First-principles data

PET-MAD-S 1.6 (machine-learned potential) predicts that Ag1 Au6 Pd1 in I4/mmm has a mean atomic volume of 17.4 Å^3/atom.